First-principles data

Q: What does DFT-r2SCAN give for orthorhombic Ce2 Hf1 Li1 S5 (Cmc2_1)?
A: The electrons per atom (filled shells, Ce 5d) is 1.7, the electrons per atom (filled shells, Ce 4f) is 1.3, the band centre from the Fermi level (filled shells, Ce 4f) is -0.87 eV, the electrons per atom (filled shells, Hf 5d) is 2.7, the electrons per atom (filled shells, S 3p) is 4.7 and the band centre from the Fermi level (filled shells, S 3p) is -4.33 eV.

Task: estimate the DFT-r2SCAN result for CsSrGaF6 (P312).
Answer: quadrupole coupling size (Sr) 69.1 MHz, highest NQR line (Sr) 11.5 MHz, field gradient Vzz (Ga) 0.35 ×10²¹ V/m², field gradient's asymmetry (Ga) 0.00, quadrupole coupling size (Ga) 1.45 MHz and highest NQR line (Ga) 0.725 MHz

Q: What does DFT-r2SCAN give for monoclinic B2 Cl1 O6 Ra2 Y1 (P2_1/m)?
A: The electrons per atom (filled shells, Cl 3p) is 5.8 and the band centre from the valence band top (filled shells, Cl 3p) is -2.23 eV.

Q: What does DFT-r2SCAN give for La2ScTaO7 (Imma)?
A: The electron mass (along b) is 0.96 m_e, the electron mass (along c) is 2.0 m_e and the electron mass (along a) is 3.3 m_e.

Q: What does r2SCAN+rVV10 give for triclinic C22H12N2O2S (P-1)?
A: The hole mass (at 6° from [1−1−1]) is 5.3 m_e and the hole mass (at 21° from the normal to the bc plane) is 12 m_e.

Q: What does DFT-HSE06 give for triclinic K4 O3 Zn1 (P-1)?
A: The calculated least direct gap is 3.24 eV and the calculated band gap with spin-orbit coupling is 3.24 eV.

Task: estimate the r2SCAN+rVV10 shifted to the HSE06 gap result for monoclinic K2 Mn1 S6 Zr2 (C2/m).
Answer: refractive index at long wavelengths 2.41, electronic permittivity 5.79, refractive index at 589 nm 2.69, birefringence at long wavelengths 0.297, birefringence at 589 nm 0.551 and onset of direct absorption at 1 per μm 2.29 eV

Task: estimate the r2SCAN+rVV10 result for trigonal Ag1 Cl6 Pu1 Rb1 (P-31c).
Answer: electron mass (in the ab plane) 36 m_e

Q: What does DFT-r2SCAN give for hexagonal Al1 Mn1 S7 Sm3 (P6_3)?
A: The bulk modulus is 64 GPa.

Q: What does r2SCAN+rVV10 give for triclinic C20H20CdN2O8 (P-1)?
A: The electron mass (at 3° from a) is 1.9 m_e and the electron mass (at 12° from [111]) is 8.7 m_e.

Q: What does DFT-HSE06 give for Mn2GeCl6 (C2/m)?
A: The sizes of the largest moments within atomic spheres (Mn) is 4.48 μB.

Q: What does DFT-r2SCAN give for tetragonal Au1 Nb1 Ni1 Ti1 (P4mm)?
A: The electrons per atom (filled shells, Au 5d) is 9.5 and the band centre from the Fermi level (filled shells, Au 5d) is -5.49 eV.

Task: estimate the DFT-r2SCAN result for Ca6Zn2N (Fm-3m).
Answer: electrons per atom (filled shells, Zn 3d) 10, band centre from the Fermi level (filled shells, Zn 3d) -6.91 eV, electrons per atom (filled shells, N 2p) 5.0 and band centre from the Fermi level (filled shells, N 2p) -3.02 eV

Q: What does r2SCAN+rVV10 give for monoclinic Li1 Pa2 Rb3 S6 (C2/m)?
A: The magnetic moment is 0.00 μB per atom.

Task: estimate the DFT-HSE06 result for monoclinic B5 Gd1 Mg1 O10 (P2_1/c).
Answer: calculated band gap 7.79 eV

Task: estimate the DFT-r2SCAN result for Chevrel-phase DyMo6Se8 (remark: metallic, and in good metals electrons carry most of the heat).
Answer: bulk over shear modulus 2.04, longitudinal sound speed 4.25 km/s, transverse sound speed 2.31 km/s, mean sound speed 2.58 km/s, Debye temperature 280 K and minimum lattice thermal conductivity 0.66 W/(m K)